Relaxed structures from a DFT study of Ru(dmpd)2 adsorbed on Ru(10-11)

They can include metastable forms and reference structures, such as a clean host or a free molecule. Learned potentials proposed many of the starting structures, and made any amorphous part.

A slab (C14H22Ru97), relaxed in rev-vdW-DF2 with the first 48 atoms held:
133
Lattice="12.7002 0 0 -2.2867 12.4927 0 0 0 27.5" pbc="T T F"
Ru -0.196 1.928 6
Ru 6.154 1.928 6
Ru 1.54 4.01 6
Ru 7.89 4.01 6
Ru 3.275 6.092 6
Ru 9.625 6.092 6
Ru -1.339 8.174 6
Ru 5.011 8.174 6
Ru 0.396 10.256 6
Ru 6.746 10.256 6
Ru 2.132 12.338 6
Ru 8.482 12.338 6
Ru 2.401 1.528 6.343
Ru 8.751 1.528 6.343
Ru 4.136 3.61 6.343
Ru 10.486 3.61 6.343
Ru -0.478 5.692 6.343
Ru 5.872 5.692 6.343
Ru 1.257 7.774 6.343
Ru 7.607 7.774 6.343
Ru 2.993 9.856 6.343
Ru 9.343 9.856 6.343
Ru -1.622 11.938 6.343
Ru 4.728 11.938 6.343
Ru 4.419 1.61 8.058
Ru 10.769 1.61 8.058
Ru -0.196 3.692 8.058
Ru 6.154 3.692 8.058
Ru 1.54 5.774 8.058
Ru 7.89 5.774 8.058
Ru 3.275 7.856 8.058
Ru 9.625 7.856 8.058
Ru -1.339 9.939 8.058
Ru 5.011 9.939 8.058
Ru 0.396 12.021 8.058
Ru 6.746 12.021 8.058
Ru 0.665 1.21 8.401
Ru 7.015 1.21 8.401
Ru 2.401 3.292 8.401
Ru 8.751 3.292 8.401
Ru 4.136 5.374 8.401
Ru 10.486 5.374 8.401
Ru -0.478 7.456 8.401
Ru 5.872 7.456 8.401
Ru 1.257 9.539 8.401
Ru 7.607 9.539 8.401
Ru 2.993 11.621 8.401
Ru 9.343 11.621 8.401
Ru 9.023 1.288 10.143
Ru 10.757 3.378 10.145
Ru 3.27 9.632 10.145
Ru 5.013 11.714 10.143
Ru 2.678 1.303 10.157
Ru 4.415 3.377 10.152
Ru -0.2 5.464 10.152
Ru 6.143 5.46 10.157
Ru 1.531 7.542 10.152
Ru 7.881 7.552 10.155
Ru 9.61 9.633 10.163
Ru -1.354 11.71 10.156
Ru 5.279 0.89 10.481
Ru 11.615 0.902 10.488
Ru 0.659 2.987 10.479
Ru 7.018 2.974 10.481
Ru 2.397 5.06 10.483
Ru 8.743 5.07 10.476
Ru 4.123 7.143 10.479
Ru 10.475 7.154 10.477
Ru -0.496 9.229 10.477
Ru 5.86 9.234 10.488
Ru 1.243 11.308 10.476
Ru 7.592 11.316 10.497
Ru 0.988 0.968 12.13
Ru 7.318 0.957 12.142
Ru 2.709 3.038 12.148
Ru 9.055 3.044 12.138
Ru 4.441 5.116 12.148
Ru 10.784 5.133 12.139
Ru -0.175 7.203 12.143
Ru 6.168 7.182 12.13
Ru 1.548 9.289 12.139
Ru 3.291 11.366 12.138
Ru 7.907 9.275 12.169
Ru 9.655 11.374 12.169
Ru 3.55 0.573 12.428
Ru 5.285 2.653 12.427
Ru 11.637 2.709 12.413
Ru 0.659 4.748 12.427
Ru 7.018 4.733 12.428
Ru 2.39 6.825 12.427
Ru 8.752 6.807 12.426
Ru 4.086 8.886 12.413
Ru 10.503 8.89 12.432
Ru -0.465 10.986 12.426
Ru 9.925 0.592 12.544
Ru 5.86 10.95 12.542
C 6.803 9.844 14.23
C 8.896 12.362 14.23
H 7.943 9.836 14.287
H 9.116 11.245 14.294
H 12.071 0.444 14.506
H 6.404 8.863 14.504
C 9.948 0.477 14.79
C 5.974 10.943 14.789
H 11.017 2.343 15.142
H 9.248 2.493 15.135
H 4.34 9.546 15.141
H 3.863 11.256 15.131
C 6.462 12.252 15.161
C 10.082 1.844 15.445
C 4.656 10.558 15.442
H 8.746 7.537 15.597
H 8.009 0.375 15.684
H -1.189 11.037 15.699
Ru 8.025 10.937 16.046
H 7.075 7.501 16.23
H 0.718 0.158 16.369
H 10.337 9.101 16.401
H 10.067 1.764 16.543
C 8.124 7.691 16.494
H 4.732 10.588 16.541
C -1.511 11.578 16.603
C 9.587 9.677 16.955
C 8.303 9.065 17.091
C 9.88 11.064 17.148
H 8.415 6.931 17.239
H -0.726 11.455 17.368
H 6.214 9.317 17.469
H 11.434 0.531 17.581
C 7.187 9.79 17.637
C 8.905 11.963 17.701
H 7.25 10.297 18.601
H 8.396 11.749 18.641
